Simulation summary

[HSEsol] Mg3HfTi2N6(010) slab [C2/m, no. 12], 13.8-Å-thick slab: E_vac − E_CBM = 3.36 eV
[rVV10] Ta2ReS5Se [Cm, no. 8], neutral antisite S on the Se sublattice, supercell size: 36 atoms: density of states within about 0.4 eV of the Fermi energy = 0.429 states/eV per atom
[r2SCAN meta-GGA] LiMgFeO3 [C2, no. 5]: maximum local spin moment = 3.995 μ_B
[DFT (PBEsol)] MgLaSc2Pd4 [R-3m, no. 166], Sc-site Ti, substitution level 1/8: substitutional energy = 0.87 eV